First-principles data

Within ωB97M-V/C-PCM//B3LYP-D4, the reaction H2O + Hf(OH)3(NHHf(OH)3) → Hf(OH)3(NH2) + Hf(OH)4 in aqueous solution (undissociated molecules at 1 mol/L in pure water, no explicit solvent) (remark: checked against only a few measurements) is found to have a reaction free energy at 25 °C of -67.6 kJ/mol. Within r2SCAN on r2SCAN+rVV10 geometries, an F atom (bonded to Si, and to Zr of the surface; F-Si 1.80 Å, F-surface Zr 2.22 Å) of intact adsorbed SiF4 on clean m-ZrO2(-111) (coverage 0.75 per nm²) (remark: at best metastable, as a reacted form is lower) is found to have a Bader effective charge of fluorine in the ground state of -0.82 e, a Q_Bader of F (final state, incl. core-hole charge) of -0.04 e and an adsorbate Bader electron gain in the core-hole state (overstates charge transfer) of 0.18. Within ωB97M-V//ωB97X-D3(BJ), gaseous ScH(NMe2)2 (name: bis(dimethylamido)hydridoscandium) is found to have a weight of Sc-centered 3d orbitals in the relaxed anion's excess-electron orbital of 36 %, a weight of Sc-centered 4s orbitals in the relaxed anion's excess-electron orbital of 30 %, a share of the attached electron's orbital in the relaxed anion not accounted for by the isolated atoms' occupied shells of 28 % and an rms radius of the anion orbital holding the extra electron after geometry relaxation of 2.4 Å. Within RPBE-D3//r2SCAN+rVV10, Ta(NMe2)5 adsorbed on amorphous HfO2 with 6.7 F per nm² (coverage 0.84 per nm², intact) (remark: not checked against measurements; one small patch, and a learned potential made the glass; the surface is metastable, as it has a lower form; a bond of the surface opens) is found to have an electronic adsorption energy ΔE_ads, exothermic negative of -1.45 eV.